First-principles data

r2SCAN+U+rVV10 gives Na<sub>3</sub>Tl<sub>3</sub>MnI<sub>8</sub> in R-3m a n(Tl 6s) per atom summed over filled states of 2.0, a Tl 6s-band center vs. VBM (occupied states) of -4.17 eV, a n(Tl 6p) per atom summed over filled states of 0.9, a n(Mn 3d) per atom summed over filled states of 5.2, a Mn 3d-band center vs. VBM (occupied states) of -4.10 eV and a n(I 5p) per atom summed over filled states of 5.5.

r2SCAN meta-GGA gives Hf<sub>2</sub>Zr<sub>3</sub>In in Pmc2<sub>1</sub> a n(Hf 5d) per atom summed over filled states of 2.9, a centre of gravity of the occupied Hf 5d states with respect to the Fermi energy of -1.65 eV, a n(Zr 4d) per atom summed over filled states of 3.1, a centre of gravity of the occupied Zr 4d states with respect to the Fermi energy of -1.57 eV, a n(In 5s) per atom summed over filled states of 1.1 and a centre of gravity of the occupied In 5s states with respect to the Fermi energy of -6.15 eV.

r2SCAN meta-GGA predicts that Cs<sub>2</sub>NaCaF<sub>6</sub> in Fm-3m has a n(Cs 5p) per atom summed over filled states of 5.9, a centre of gravity of the occupied Cs 5p states with respect to the Fermi energy of -4.23 eV, a n(F 2p) per atom summed over filled states of 5.7 and a centre of gravity of the occupied F 2p states with respect to the Fermi energy of -0.68 eV.

r2SCAN meta-GGA predicts that RhPd<sub>2</sub>Sn<sub>4</sub> in R-3m has a n(Sn 5p) per atom summed over filled states of 2.4 and a centre of gravity of the occupied Sn 5p states with respect to the Fermi energy of -3.37 eV.

r2SCAN+rVV10 gives Y<sub>6</sub>Ge<sub>2</sub>AsSe<sub>3</sub> in C2/m a n(Y 4d) per atom summed over filled states of 2.0, a n(Ge 4s) per atom summed over filled states of 1.3, a centre of gravity of the occupied Ge 4s states with respect to the Fermi energy of -8.26 eV, a n(Ge 4p) per atom summed over filled states of 3.3, a centre of gravity of the occupied Ge 4p states with respect to the Fermi energy of -1.77 eV and a n(As 4s) per atom summed over filled states of 1.5.

r2SCAN meta-GGA gives Sr<sub>2</sub>RhPd<sub>3</sub>Sb<sub>4</sub> in P-4m2 a n(Rh 4d) per atom summed over filled states of 8.6, a centre of gravity of the occupied Rh 4d states with respect to the Fermi energy of -2.25 eV, a n(Pd 4d) per atom summed over filled states of 9.4, a centre of gravity of the occupied Pd 4d states with respect to the Fermi energy of -3.41 eV, a n(Sb 5s) per atom summed over filled states of 1.7 and a centre of gravity of the occupied Sb 5s states with respect to the Fermi energy of -9.77 eV.

r2SCAN+rVV10 gives AuSbTe in P2<sub>1</sub>/c a n(Te 5s) per atom summed over filled states of 1.9, a centre of gravity of the occupied Te 5s states with respect to the Fermi energy of -11.61 eV, a n(Te 5p) per atom summed over filled states of 4.3 and a centre of gravity of the occupied Te 5p states with respect to the Fermi energy of -3.12 eV.

r2SCAN meta-GGA gives LaZnGa4 in Cmcm a n(La 5d) per atom summed over filled states of 2.4, a centre of gravity of the occupied La 5d states with respect to the Fermi energy of -2.79 eV, a n(La 4f) per atom summed over filled states of 0.2, a centre of gravity of the occupied La 4f states with respect to the Fermi energy of -1.47 eV, a n(Zn 3d) per atom summed over filled states of 9.9 and a centre of gravity of the occupied Zn 3d states with respect to the Fermi energy of -8.08 eV.

r2SCAN+rVV10 predicts that C<sub>3</sub>H<sub>8</sub>ON<sub>2</sub> in Fdd2 has a n(N 2p) per atom summed over filled states of 3.8 and a N 2p-band center vs. VBM (occupied states) of -4.91 eV.

r2SCAN meta-GGA gives Sc<sub>2</sub>Ni<sub>3</sub>Si<sub>5</sub> in Ibam a n(Sc 3d) per atom summed over filled states of 2.0, a centre of gravity of the occupied Sc 3d states with respect to the Fermi energy of -2.66 eV, a n(Ni 3d) per atom summed over filled states of 8.9, a centre of gravity of the occupied Ni 3d states with respect to the Fermi energy of -3.13 eV, a n(Si 3p) per atom summed over filled states of 3.0 and a centre of gravity of the occupied Si 3p states with respect to the Fermi energy of -4.62 eV.

r2SCAN+rVV10 predicts that C<sub>8</sub>H<sub>4</sub>K<sub>2</sub>O<sub>4</sub> in P2<sub>1</sub>/c has a n(K 3p) per atom summed over filled states of 6.0, a K 3p-band center vs. VBM (occupied states) of -11.16 eV, a n(H 1s) per atom summed over filled states of 0.7, a H 1s-band center vs. VBM (occupied states) of -5.31 eV, a n(C 2p) per atom summed over filled states of 2.6 and a C 2p-band center vs. VBM (occupied states) of -4.35 eV.

r2SCAN meta-GGA gives BaMgRhSi in P4/nmm a n(Ba 5p) per atom summed over filled states of 6.0, a centre of gravity of the occupied Ba 5p states with respect to the Fermi energy of -14.03 eV, a n(Rh 4d) per atom summed over filled states of 8.4, a centre of gravity of the occupied Rh 4d states with respect to the Fermi energy of -3.15 eV, a n(Si 3p) per atom summed over filled states of 3.1 and a centre of gravity of the occupied Si 3p states with respect to the Fermi energy of -2.97 eV.

r2SCAN+rVV10 gives SbSeBr in Pnma a n(Sb 5s) per atom summed over filled states of 1.9, a Sb 5s-band center vs. VBM (occupied states) of -8.02 eV, a n(Sb 5p) per atom summed over filled states of 2.4, a n(Se 4p) per atom summed over filled states of 4.3, a Se 4p-band center vs. VBM (occupied states) of -2.48 eV and a n(Br 4p) per atom summed over filled states of 5.4.

r2SCAN+rVV10 gives LiTl<sub>3</sub>S<sub>2</sub> in C2/m a n(Tl 6s) per atom summed over filled states of 1.7, a Tl 6s-band center vs. VBM (occupied states) of -4.43 eV, a n(Tl 6p) per atom summed over filled states of 1.1, a n(S 3p) per atom summed over filled states of 4.8 and a S 3p-band center vs. VBM (occupied states) of -1.83 eV.

r2SCAN meta-GGA gives antiperovskite Fe<sub>3</sub>SnN in Pm-3m a n(Fe 3d) per atom summed over filled states of 6.7, a centre of gravity of the occupied Fe 3d states with respect to the Fermi energy of -2.56 eV, a n(Sn 5s) per atom summed over filled states of 1.5, a centre of gravity of the occupied Sn 5s states with respect to the Fermi energy of -8.68 eV, a n(Sn 5p) per atom summed over filled states of 3.0 and a centre of gravity of the occupied Sn 5p states with respect to the Fermi energy of -4.31 eV.

r2SCAN meta-GGA predicts that Ba2CaBiO5 in Cmc21 has a n(O 2p) per atom summed over filled states of 5.2 and a centre of gravity of the occupied O 2p states with respect to the Fermi energy of -2.59 eV.

r2SCAN+U gives Tl<sub>3</sub>CuCd<sub>2</sub>F<sub>9</sub> in C2/m a n(Cd 4d) per atom summed over filled states of 9.9, a Cd 4d-band center vs. VBM (occupied states) of -5.98 eV, a n(F 2p) per atom summed over filled states of 5.7 and a F 2p-band center vs. VBM (occupied states) of -2.88 eV.

r2SCAN+rVV10 gives Cs2UHfS6 in R-3m a n(Cs 5p) per atom summed over filled states of 6.0, a Cs 5p-band center vs. VBM (occupied states) of -7.49 eV, a n(U 6d) per atom summed over filled states of 2.9, a n(U 5f) per atom summed over filled states of 2.8, a U 5f-band center vs. VBM (occupied states) of -1.67 eV and a n(Hf 5d) per atom summed over filled states of 2.6.

r2SCAN meta-GGA gives Ca<sub>2</sub>LaPtO<sub>6</sub> in P2<sub>1</sub>/c a n(La 5d) per atom summed over filled states of 1.3, a centre of gravity of the occupied La 5d states with respect to the Fermi energy of -3.03 eV, a n(La 4f) per atom summed over filled states of 0.3, a centre of gravity of the occupied La 4f states with respect to the Fermi energy of -1.89 eV, a n(Pt 5d) per atom summed over filled states of 7.3 and a centre of gravity of the occupied Pt 5d states with respect to the Fermi energy of -4.26 eV.

r2SCAN meta-GGA gives Ca<sub>4</sub>EuO(BO<sub>3</sub>)<sub>3</sub> in Cm a n(Eu 5d) per atom summed over filled states of 1.2, a Eu 5d-band center vs. VBM (occupied states) of -2.87 eV, a n(Eu 4f) per atom summed over filled states of 6.2, a Eu 4f-band center vs. VBM (occupied states) of -0.94 eV, a n(B 2p) per atom summed over filled states of 1.1 and a B 2p-band center vs. VBM (occupied states) of -4.65 eV.

r2SCAN+rVV10 predicts that LaInSn<sub>2</sub>Cl<sub>8</sub> in P-1 has a n(La 5d) per atom summed over filled states of 1.5, a n(La 4f) per atom summed over filled states of 0.2, a La 4f-band center vs. VBM (occupied states) of -2.30 eV, a n(In 5s) per atom summed over filled states of 1.9, an In 5s-band center vs. VBM (occupied states) of -1.85 eV and a n(In 5p) per atom summed over filled states of 0.7.

r2SCAN+U+rVV10 predicts that CsPb<sub>2</sub>TiCl<sub>8</sub> in P-1 has a n(Cs 5p) per atom summed over filled states of 6.0, a Cs 5p-band center vs. VBM (occupied states) of -7.38 eV, a n(Pb 6s) per atom summed over filled states of 2.0, a Pb 6s-band center vs. VBM (occupied states) of -7.08 eV, a n(Pb 6p) per atom summed over filled states of 1.2 and a n(Ti 3d) per atom summed over filled states of 2.4.

r2SCAN meta-GGA predicts that ScPd8Sn2 in Immm has a n(Sn 5p) per atom summed over filled states of 2.6 and a centre of gravity of the occupied Sn 5p states with respect to the Fermi energy of -3.81 eV.

r2SCAN meta-GGA gives UAl<sub>3</sub> in Pm-3m a n(U 6d) per atom summed over filled states of 3.5, a centre of gravity of the occupied U 6d states with respect to the Fermi energy of -2.58 eV, a n(U 5f) per atom summed over filled states of 2.9, a centre of gravity of the occupied U 5f states with respect to the Fermi energy of -0.61 eV, a n(Al 3p) per atom summed over filled states of 1.8 and a centre of gravity of the occupied Al 3p states with respect to the Fermi energy of -2.71 eV.